{"formula": "P63/mmc Co(0001) on Fm-3m MgO(100)", "xc": "r2SCAN+rVV10", "shortest interfacial contact distance [Å]": 2.30, "interface dipole (ID) [eV]": 1.90}
{"formula": "Fm-3m TiN(100) on Cmcm ZrGe2(010)", "xc": "r2SCAN+rVV10", "work of separation per unit area [J m-2]": 1.71, "shortest interfacial contact distance [Å]": 2.17, "contact potential difference Φ(TiN) − Φ(ZrGe2) [eV]": -0.893}
{"formula": "ZnNb2Hf4B10", "sg": "R-3m", "xc": "r²SCAN", "calculated energy band gap [eV]": 0.00}
{"formula": "film of sillenite-type Bi12SiO20 (100) on cubic KBr (100)", "xc": "r2SCAN+rVV10", "work of separation per unit area [J m-2]": 0.394, "shortest interfacial contact distance [Å]": 2.57, "interface dipole (ID) [eV]": 0.143}
{"formula": "CdI2/PtO2 van der Waals heterostructure", "xc": "r2SCAN+rVV10", "areal binding energy [meV/Å²]": 13.0, "interlayer distance d [Å]": 3.17, "interfacial dipole shift [eV]": -0.178}
{"formula": "film of cubic Yb (111) on hexagonal Hf2S (10-10), coincidence cell 2", "xc": "r2SCAN+rVV10", "work of separation per unit area [J m-2]": 1.84, "shortest interfacial contact distance [Å]": 2.72, "contact potential difference Φ(Yb) − Φ(Hf2S) [eV]": -1.51}
{"formula": "trigonal CaI2 (0001)/tetragonal BaS3 (101) heterojunction", "xc": "r2SCAN+rVV10 with HSE06 band edges", "valence band step from BaS3 to CaI2 [eV]": -1.49, "conduction band step from BaS3 to CaI2 [eV]": 0.333}
{"formula": "TiO2 (101) [P42/mnm]/grossite CaAl4O7 (100) heterojunction", "xc": "r2SCAN+rVV10 with HSE06 band edges", "valence band step from CaAl4O7 to TiO2 [eV]": 0.429, "conduction band step from CaAl4O7 to TiO2 [eV]": -2.08}